the gas-phase dissociative electron attachment e⁻ + Te(CF3)2 → Te(CF3) + CF3⁻ was studied in CCSD(T)//ωB97X-D3(BJ) (remark: not checked against measurements), where its E_th (thermochemical, 0 K) equals 0.38 eV.

the gas-phase ion-pair formation e⁻ + Mg(NH2)(OtBu) → Mg(OtBu)⁺ (rearranged) + NH2⁻ + e⁻ was studied in CCSD(T)//ωB97X-D3(BJ) (remark: not checked against measurements), where its E_th (thermochemical, 0 K) equals 9.94 eV.

the gas-phase dissociative ionization e⁻ + Hf(NHtBu)(OMe)3 → Hf(NHtBu)(OMe)2 + OCH3⁺ (rearranged) + 2 e⁻ was studied in r2SCAN-D4//ωB97X-D3(BJ) (remark: not checked against measurements), where its E_th (thermochemical, 0 K) equals 12.32 eV.

Within PBE0-D3(BJ)//ωB97X-D3(BJ), the gas-phase dissociative electron attachment e⁻ + W(CO)4(PMe3) → W(CO)4⁻ + PMe3 (remark: not checked against measurements) is found to have an E_th (thermochemical, 0 K) of 0.26 eV.

Within B2GP-PLYP-D3(BJ)//ωB97X-D3(BJ), the gas-phase dissociative ionization e⁻ + TeH(OtBu) → Te(OtBu) + H⁺ + 2 e⁻ (remark: not checked against measurements) is found to have an E_th (thermochemical, 0 K) of 16.08 eV.

the gas-phase dissociative ionization e⁻ + MnCp(CO)2(NH3) → MnCp(CO)2 + NH3⁺ + 2 e⁻ was studied in ωB97M-V//ωB97X-D3(BJ) (remark: not checked against measurements; the double hybrid and the other functionals disagree; a ground state's spin is unsure), where its E_th (thermochemical, 0 K) equals 11.11 eV.

Within CCSD(T)//ωB97X-D3(BJ), the gas-phase ion-pair formation e⁻ + GaMe2(OAc) → GaMe(OAc)⁺ + CH3⁻ + e⁻ (remark: not checked against measurements) is found to have an E_th (thermochemical, 0 K) of 9.68 eV.

Within PBE0-D3(BJ)//ωB97X-D3(BJ), the gas-phase ion-pair formation e⁻ + CrO2(NMe2)2 → CrO2(NMe2)⁻ + NMe2⁺ (rearranged) + e⁻ (remark: not checked against measurements; the double hybrid and the other functionals disagree) is found to have an E_th (thermochemical, 0 K) of 6.11 eV.

Within CCSD(T)//ωB97X-D3(BJ), electron-impact dissociative ionization of gaseous La(tBu)Cl2 to LaCl2⁺ and neutral tBu, with 2 electrons leaving (remark: not checked against measurements) is found to have an E_th (thermochemical, 0 K) of 8.53 eV.

Within CCSD(T)//ωB97X-D3(BJ), the gas-phase dissociative ionization e⁻ + GeMe2(CF3) → GeMe2 + CF3⁺ + 2 e⁻ (remark: not checked against measurements; a structure keeps a stray imaginary mode) is found to have an E_th (thermochemical, 0 K) of 11.18 eV.

the gas-phase dissociative ionization e⁻ + GaCl2(NEtMe) → GaCl(NEtMe) + Cl⁺ + 2 e⁻ was studied in CCSD(T)//ωB97X-D3(BJ) (remark: not checked against measurements), where its E_th (thermochemical, 0 K) equals 17.28 eV.

Within CCSD(T)//ωB97X-D3(BJ), the gas-phase dissociative ionization e⁻ + Zr(MeCp)(OMe) → Zr(OMe) + MeCp⁺ + 2 e⁻ (remark: not checked against measurements; a ground state's spin is unsure) is found to have an E_th (thermochemical, 0 K) of 12.50 eV.

Within r2SCAN-D4//ωB97X-D3(BJ), the gas-phase dissociative electron attachment e⁻ + MnCp(CO)2(PF3) → MnCp(CO)2⁻ + PF3 (remark: not checked against measurements; the double hybrid and the other functionals disagree) is found to have an E_th (thermochemical, 0 K) of 0.67 eV.

the gas-phase dissociative ionization e⁻ + TaCl4(hfac) → TaCl3(hfac) + Cl⁺ + 2 e⁻ (hfac: hexafluoroacetylacetonato) was studied in r2SCAN-D4//ωB97X-D3(BJ) (remark: not checked against measurements), where its E_th (thermochemical, 0 K) equals 16.25 eV.

the gas-phase dissociative ionization e⁻ + InCl2(hfac) → InCl(hfac) + Cl⁺ + 2 e⁻ (hfac: hexafluoroacetylacetonato) was studied in ωB97M-V//ωB97X-D3(BJ) (remark: not checked against measurements), where its E_th (thermochemical, 0 K) equals 16.87 eV.

the gas-phase dissociative electron attachment e⁻ + NbCl4(NEtMe) → NbCl3(NEtMe) + Cl⁻ was studied in PBE0-D3(BJ)//ωB97X-D3(BJ) (remark: not checked against measurements), where its E_th (thermochemical, 0 K) equals -0.49 eV.

the gas-phase dissociative ionization e⁻ + VCl3(OSiMe3) → VCl2(OSiMe3)⁺ + Cl + 2 e⁻ was studied in B2GP-PLYP-D3(BJ)//ωB97X-D3(BJ) (remark: not checked against measurements), where its E_th (thermochemical, 0 K) equals 11.26 eV.

Within r2SCAN-D4//ωB97X-D3(BJ), the gas-phase dissociative electron attachment e⁻ + CrO2(OiPr)2 → CrO(OiPr)2⁻ + O (remark: not checked against measurements; the double hybrid and the other functionals disagree) is found to have an E_th (thermochemical, 0 K) of 3.99 eV.

the gas-phase ion-pair formation e⁻ + Ta(NtBu)F → TaF⁻ + NtBu⁺ (rearranged) + e⁻ was studied in CCSD(T)//ωB97X-D3(BJ) (remark: not checked against measurements), where its E_th (thermochemical, 0 K) equals 11.58 eV.

the gas-phase dissociative ionization e⁻ + Pd(NH2)(hfac) → Pd(NH2) + hfac⁺ (rearranged) + 2 e⁻ (hfac: hexafluoroacetylacetonato) was studied in r2SCAN-D4//ωB97X-D3(BJ) (remark: not checked against measurements), where its E_th (thermochemical, 0 K) equals 13.55 eV.

the gas-phase dissociative ionization e⁻ + MgPhCl → MgCl⁺ + Ph + 2 e⁻ was studied in r2SCAN-D4//ωB97X-D3(BJ) (remark: not checked against measurements), where its E_th (thermochemical, 0 K) equals 10.55 eV.

Within r2SCAN-D4//ωB97X-D3(BJ), Cl⁻ formation from gaseous LaCl2(NiPr2) by electron-induced ion-pair dissociation, leaving LaCl(NiPr2)⁺ (remark: not checked against measurements) is found to have an E_th (thermochemical, 0 K) of 6.61 eV.

Within ωB97M-V//ωB97X-D3(BJ), the gas-phase dissociative electron attachment e⁻ + LaCl3(NMe3) → LaCl3⁻ + NMe3 (remark: not checked against measurements) is found to have an E_th (thermochemical, 0 K) of 0.14 eV.

the gas-phase dissociative ionization e⁻ + SbH(iPr)2 → SbH(iPr) + iPr⁺ + 2 e⁻ was studied in PBE0-D3(BJ)//ωB97X-D3(BJ) (remark: not checked against measurements), where its E_th (thermochemical, 0 K) equals 9.46 eV.